Computed values

- ZnAuSr₂ [P2₁/m]: PET-OMat-S (machine-learned potential) lowest optical phonon at the zone centre (negative if imaginary) 42.19 cm⁻¹
- CsAuTeSe2 [C2/c]: PET-OMat-S+D3(BJ) (machine-learned potential) lowest optical phonon at the zone centre (negative if imaginary) 26.98 cm⁻¹